DFT results

Calculations on iron-site molybdenum (MoFe) in monoclinic MnFe2Pt2Ni5 (C2/m, #12) (1-in-6 replacement) with optPBE-vdW yield an electronic density of states near the Fermi level (within about 0.4 eV) of 1.068 states/eV per atom, a degree of spin polarisation around EF of -21.37 %, a total spin magnetic moment of the cell of 30.77 Bohr magnetons and a maximum local spin moment of 3.104 Bohr magnetons.

With DFT-LDA, we obtain for hexagonal Mg4IrPtAl2 (P-6m2, #187) an electronic density of states near the Fermi level (within about 0.4 eV) of 0.443 states/eV per atom.

Calculations on a neutral H interstitial in MoSi (P4/nmm) (32-atom cell) with r²SCAN+D3(BJ) yield an electronic density of states near the Fermi level (within about 0.4 eV) of 0.333 states/eV per atom.

Calculations on TaW5Mo2 (Pbam) with WC yield an electronic density of states near the Fermi level (within about 0.4 eV) of 0.464 states/eV per atom.